When hexagonal Mn-Pt-Ga compound MnPtGa [No. 189] is calculated with r2SCAN with spin–orbit coupling, the MCA constant is 2.18 MJ/m³, the magnetic anisotropy ΔE is 0.62 meV per magnetic atom, the magnetocrystalline anisotropy field μ₀H_A is 5.3 T, the hardness parameter κ is 1.59 and the BH_max limit is 216 kJ/m³.
When tetragonal CrFMoO₄ [No. 129] is calculated with r2SCAN with spin–orbit coupling, the MCA constant is -0.054 MJ/m³ and the magnetic anisotropy ΔE is -0.031 meV per magnetic atom.
We ran r2SCAN with spin–orbit coupling on monoclinic manganese vanadium chloride Mn₂VCl₆ [No. 12] and found that its MCA constant is 0.13 MJ/m³ and its magnetic anisotropy ΔE is 0.054 meV per magnetic atom.
We ran r2SCAN with spin–orbit coupling on CrRhAs2 [Pmc21] and found that its MCA constant is 0.034 MJ/m³ and its magnetic anisotropy ΔE is 0.013 meV per magnetic atom.
When rhombohedral yttrium cobalt boride YCo₁₂B₆ [No. 166] is calculated with r2SCAN with spin–orbit coupling, the MCA constant is -0.17 MJ/m³ and the magnetic anisotropy ΔE is -0.033 meV per magnetic atom.
When trigonal aluminum chromium fluoride AlCrF₆ [No. 163] is calculated with r2SCAN with spin–orbit coupling, the MCA constant is -0.10 MJ/m³ and the magnetic anisotropy ΔE is -0.055 meV per magnetic atom.
We ran r2SCAN with spin–orbit coupling on tetragonal Ca-Fe-Al compound CaFe₄Al₈ [No. 139] and found that its MCA constant is 0.074 MJ/m³, its magnetic anisotropy ΔE is 0.022 meV per magnetic atom, its magnetocrystalline anisotropy field μ₀H_A is 0.39 T, its hardness parameter κ is 0.64 and its BH_max limit is 45 kJ/m³.
We ran r2SCAN with spin–orbit coupling on FePd4 [I4/m] and found that its MCA constant is -0.067 MJ/m³ and its magnetic anisotropy ΔE is -0.030 meV per magnetic atom.
When Ag2TcI6 [R-3] is calculated with r2SCAN with spin–orbit coupling, the MCA constant is 0.13 MJ/m³ and the magnetic anisotropy ΔE is 0.24 meV per magnetic atom.
We ran r2SCAN with spin–orbit coupling on K3Na3MnCl8 [R-3m] and found that its MCA constant is 0.0009 MJ/m³ and its magnetic anisotropy ΔE is 0.0023 meV per magnetic atom.
When orthorhombic CCr₂SiY [No. 63] is calculated with r2SCAN with spin–orbit coupling, the MCA constant is 0.35 MJ/m³ and the magnetic anisotropy ΔE is 0.081 meV per magnetic atom.
When trigonal Pd-Pt compound Pd₇Pt₂ [No. 162] is calculated with r2SCAN with spin–orbit coupling, the MCA constant is 1.64 MJ/m³, the magnetic anisotropy ΔE is 0.15 meV per magnetic atom, the magnetocrystalline anisotropy field μ₀H_A is 12 T, the hardness parameter κ is 4.27 and the BH_max limit is 23 kJ/m³.
When monoclinic Br₆Ge₂Mn [No. 12] is calculated with r2SCAN with spin–orbit coupling, the MCA constant is 0.025 MJ/m³.
When MnRhPtZn [F-43m] is calculated with r2SCAN with spin–orbit coupling, the MCA constant is 0.94 MJ/m³ and the magnetic anisotropy ΔE is 0.33 meV per magnetic atom.
We ran r2SCAN with spin–orbit coupling on tetragonal Sc-Co-Cu compound Sc₂CoCu₂ [No. 139] and found that its MCA constant is -0.013 MJ/m³ and its magnetic anisotropy ΔE is -0.0063 meV per magnetic atom.
We ran r2SCAN with spin–orbit coupling on MgCr2SnSe6 [R3] and found that its MCA constant is -0.021 MJ/m³ and its magnetic anisotropy ΔE is -0.015 meV per magnetic atom.
When CaCo6P4 [P-6m2] is calculated with r2SCAN with spin–orbit coupling, the MCA constant is 0.053 MJ/m³ and the magnetic anisotropy ΔE is 0.0071 meV per magnetic atom.
We ran r2SCAN with spin–orbit coupling on Mo2Mn3Si [R-3m] and found that its MCA constant is 0.40 MJ/m³ and its magnetic anisotropy ΔE is 0.066 meV per magnetic atom.
We ran r2SCAN with spin–orbit coupling on Co2N [Pbcn] and found that its MCA constant is 0.54 MJ/m³ and its magnetic anisotropy ΔE is 0.046 meV per magnetic atom.
We ran r2SCAN with spin–orbit coupling on MnFeNi6 [P4/mmm] and found that its MCA constant is -0.072 MJ/m³ and its magnetic anisotropy ΔE is -0.0050 meV per magnetic atom.
We ran r2SCAN with spin–orbit coupling on orthorhombic Hf-Co compound HfCo [No. 71] and found that its MCA constant is 0.26 MJ/m³ and its magnetic anisotropy ΔE is 0.052 meV per magnetic atom.
We ran r2SCAN with spin–orbit coupling on orthorhombic Sc-Mn-Fe compound Sc₂Mn₃Fe [No. 63] and found that its MCA constant is 0.45 MJ/m³, its magnetic anisotropy ΔE is 0.068 meV per magnetic atom, its magnetocrystalline anisotropy field μ₀H_A is 2.7 T and its hardness parameter κ is 1.80.
When monoclinic cesium titanium bromide CsTiBr₃ [No. 12] is calculated with r2SCAN with spin–orbit coupling, the MCA constant is 0.015 MJ/m³ and the magnetic anisotropy ΔE is 0.015 meV per magnetic atom.
We ran r2SCAN with spin–orbit coupling on orthorhombic Ta-Nb-Fe compound TaNbFe [No. 46] and found that its MCA constant is 0.11 MJ/m³.
We ran r2SCAN with spin–orbit coupling on 2H-chromium diselenide and found that its MCA constant is -1.51 MJ/m³ and its magnetic anisotropy ΔE is -0.57 meV per magnetic atom.
We ran r2SCAN with spin–orbit coupling on tetragonal iron copper antimonide FeCuSb [No. 129] and found that its MCA constant is -0.97 MJ/m³ and its magnetic anisotropy ΔE is -0.29 meV per magnetic atom.
We ran r2SCAN with spin–orbit coupling on orthorhombic Ta-Co-Al compound TaCoAl [No. 63] and found that its MCA constant is 0.31 MJ/m³ and its magnetic anisotropy ΔE is 0.082 meV per magnetic atom.
When rhombohedral Fe-Co compound Fe₄Co₃ [No. 166] is calculated with r2SCAN with spin–orbit coupling, the MCA constant is -0.012 MJ/m³ and the magnetic anisotropy ΔE is -0.0008 meV per magnetic atom.
When CrFe5Pt6 [Cmmm] is calculated with r2SCAN with spin–orbit coupling, the MCA constant is 1.86 MJ/m³, the magnetic anisotropy ΔE is 0.32 meV per magnetic atom, the magnetocrystalline anisotropy field μ₀H_A is 4.7 T, the hardness parameter κ is 1.54 and the BH_max limit is 197 kJ/m³.
We ran r2SCAN with spin–orbit coupling on rhombohedral Sc-Co-Ni compound Sc₂Co₂Ni₁₅ [No. 166] and found that its MCA constant is -0.032 MJ/m³ and its magnetic anisotropy ΔE is -0.0026 meV per magnetic atom.
We ran r2SCAN with spin–orbit coupling on tetragonal V-Ni-Al compound VNi₃Al₂ [No. 123] and found that its MCA constant is -0.050 MJ/m³ and its magnetic anisotropy ΔE is -0.022 meV per magnetic atom.
We ran r2SCAN with spin–orbit coupling on La3MnPt8 [R3m] and found that its MCA constant is 0.093 MJ/m³ and its magnetic anisotropy ΔE is 0.13 meV per magnetic atom.